Simulation summary

Task: estimate the MACE-MPA-0 (machine-learned potential) result for B4 Mn3 in Immm.
Answer: ω_max(Γ) of the simulation cell 885.4 cm⁻¹

Q: What does vdW-DF3-opt2 give for Hg1 Se4 Zn3 in Amm2?
A: The ω_max(Γ) of the simulation cell is 217.3 cm⁻¹ and the energy relative to the composition-weighted average of HgSe and ZnSe in their P42/mnm forms is 19.30 meV atom⁻¹.

Task: estimate the LDA result for chalcopyrite CdGeAs2 in I-42d.
Answer: ω_max(Γ) of the simulation cell 263.6 cm⁻¹

Q: What does HISS give for Ga2 P4 Si1 Zn1 in I-42m?
A: The ω_max(Γ) of the simulation cell is 501.3 cm⁻¹.

Task: estimate the GGA-PBEsol result for CdF2 (cadmium fluoride) in P4_2/mnm.
Answer: ω_max(Γ) of the simulation cell 449.9 cm⁻¹

Task: estimate the PET-OMat-S (machine-learned potential) result for Cs2PbClI4Br in I4mm (remark: doubtful: it relaxed to a cell whose proportions differ from the given one's by over 8%).
Answer: ω_max(Γ) of the simulation cell 189.9 cm⁻¹ and energy relative to the composition-weighted average of Cs2PbClBr5 and Cs2PbClI5 in their I4mm forms 0.508 meV atom⁻¹

Task: estimate the r²SCAN result for La1 O2 Sc1 Se2 in Aea2.
Answer: ω_max(Γ) of the simulation cell 549.1 cm⁻¹

Q: What does r2SCAN+D3(BJ)-ATM give for Ge1 Mg4 O8 Zn2 in I4/mmm?
A: The ω_max(Γ) of the simulation cell is 625.1 cm⁻¹ and the energy relative to the composition-weighted average of Mg6GeO8 and Zn6GeO8 in their Fm-3m forms is -2.675 meV atom⁻¹.

Task: estimate the GGA-PBEsol result for Cd1 Hg3 Se4 in P-43m.
Answer: ω_max(Γ) of the simulation cell 177.5 cm⁻¹ and energy relative to the composition-weighted average of CdSe and HgSe in their F-43m forms 3.259 meV atom⁻¹

Q: What does r²SCAN give for Br3 Cd1 Cl3 Rb1 Y1 in P1?
A: The ω_max(Γ) of the simulation cell is 256.8 cm⁻¹ and the energy relative to the composition-weighted average of RbCdYBr6 and RbCdYCl6 in their P312 forms is -1.560 meV atom⁻¹.

Q: What does GGA-PBEsol give for chalcopyrite copper indium telluride?
A: The ω_max(Γ) of the simulation cell is 180.1 cm⁻¹.

Task: estimate the PET-OMat-S (machine-learned potential) result for Al1 Ta2 V3 in R-3m.
Answer: ω_max(Γ) of the simulation cell 455.1 cm⁻¹

Q: What does r²SCAN give for Cl6 Fe1 Li1 in P-1 (in the unit cell of LiRuCl6)?
A: The ω_max(Γ) of the simulation cell is 336.0 cm⁻¹ and the maximum spin magnetic moment on a single atom is 2.727 μ_B.

Q: What does r²SCAN give for Cs3 I4 K1 in Cmmm?
A: The ω_max(Γ) of the simulation cell is 89.08 cm⁻¹.

Task: estimate the r2SCAN+D3(BJ) result for Hf2 S3 Se1 in P-3m1.
Answer: ω_max(Γ) of the simulation cell 334.9 cm⁻¹ and energy relative to the composition-weighted average of HfS2 and HfSe2 in their P-3m1 forms 2.717 meV atom⁻¹

Q: What does GGA-PBEsol give for W2Al2S7O in Imm2?
A: The ω_max(Γ) of the simulation cell is 649.8 cm⁻¹.

Q: What does PET-MAD-S 1.6 (machine-learned potential) give for Ti2ZrVGe2 in P-4m2?
A: The ω_max(Γ) of the simulation cell is 313.6 cm⁻¹ and the energy relative to the composition-weighted average of TiVGe and TiZrGe in their P4/nmm forms is 45.28 meV atom⁻¹.

Q: What does PET-OMAD-S (machine-learned potential) give for Lu3 Sb2 Te2 Y1 in Cm (remark: doubtful: this method may have relaxed the cell to another structure than the given one)?
A: The ω_max(Γ) of the simulation cell is 166.4 cm⁻¹.

Task: estimate the r²SCAN result for wurtzite MgS in P63mc.
Answer: ω_max(Γ) of the simulation cell 353.1 cm⁻¹

Q: What does GGA-PBEsol give for Cs1 I5 S1 Ta1 Tl1 in Imm2?
A: The ω_max(Γ) of the simulation cell is 472.6 cm⁻¹.

Q: What does HSE give for Cu2 Lu2 S5 Se1 Sr2 in Cm?
A: The ω_max(Γ) of the simulation cell is 297.8 cm⁻¹ and the energy relative to the composition-weighted average of SrLuCuSe3 and SrLuCuS3 in their Cmcm forms is -1.621 meV atom⁻¹.

Task: estimate the GGA-PBEsol result for Cd2 Se2 Te1 Zn1 in Imm2.
Answer: ω_max(Γ) of the simulation cell 195.9 cm⁻¹

Q: What does MACE-MPA-0 (machine-learned potential) give for InGa2Te2 in Cm?
A: The ω_max(Γ) of the simulation cell is 129.9 cm⁻¹ and the energy relative to the composition-weighted average of In3Te2 and Ga3Te2 in their R-3m forms is 5.252 meV atom⁻¹.

Task: estimate the optPBE-vdW result for Cd2 Cl6 Mn1 in P-31m.
Answer: ω_max(Γ) of the simulation cell 222.2 cm⁻¹ and maximum spin magnetic moment on a single atom 4.453 μ_B

Q: What does r²SCAN give for Hf3 O8 Zr1 in P1?
A: The ω_max(Γ) of the simulation cell is 764.8 cm⁻¹ and the energy relative to the composition-weighted average of HfO2 and ZrO2 in their P21/c forms is 0.425 meV atom⁻¹.

Q: What does r²SCAN give for wurtzite BeSe in P63mc?
A: The ω_max(Γ) of the simulation cell is 563.4 cm⁻¹.

Task: estimate the HSE result for Ba2 O9 Sr1 Zr3 in P6_3/mmc.
Answer: ω_max(Γ) of the simulation cell 849.9 cm⁻¹

Task: estimate the r²SCAN result for CuHg2GaTe2SeS in P1.
Answer: ω_max(Γ) of the simulation cell 296.3 cm⁻¹ and energy relative to the composition-weighted average of CuHg2GaTe3S and CuHg2GaSe3S in their Cm forms 1.411 meV atom⁻¹

Q: What does optB88-vdW give for B1 Ba2 Br1 O3 in P321?
A: The ω_max(Γ) of the simulation cell is 1214 cm⁻¹.

Q: What does r²SCAN give for Au1 C4 N4 Rb3 in R3c?
A: The ω_max(Γ) of the simulation cell is 2141 cm⁻¹.

Task: estimate the r²SCAN result for O1 P4 Pd2 S11 in P2.
Answer: ω_max(Γ) of the simulation cell 721.2 cm⁻¹

Q: What does PET-OMat-S+D3(BJ) (machine-learned potential) give for In2Sb2Te3SSe2 in Pm?
A: The ω_max(Γ) of the simulation cell is 245.8 cm⁻¹.